wurtzite AlN [P63mc], Ge on Al's site next to O on N's site, charge +1, spin 1/2, about Cs symmetry, nucleus: Al with 1 O at 1.84 Å and 3 N at 1.86 to 1.89 Å, 3.3 Å from the atom with the most spin by DD-PBE0 on HSE06 geometries (remark: this charge is never the stable one) => ²⁷Al nuclear quadrupole coupling constant (NQCC) 10.4 MHz, ∫(ρ↑ − ρ↓) dV over the atom's Voronoi cell 0.001 electrons
alpha-Al2O3 [R-3c], Ca on Al's site next to Zr on Al's site, charge -1, spin 1/2, about C3 symmetry, nucleus: Al with 6 O at 1.84 to 2.01 Å, 3.53 Å from the atom with the most spin, mean of 3 alike by HSE06 => ²⁷Al nuclear quadrupole coupling constant (NQCC) -4.83 MHz, asymmetry parameter of the electric-field-gradient (EFG) tensor 0.55, ∫(ρ↑ − ρ↓) dV over the atom's Voronoi cell 0.001 electrons, net p-electron spin within the atom's projector augmented-wave sphere 0.001 electrons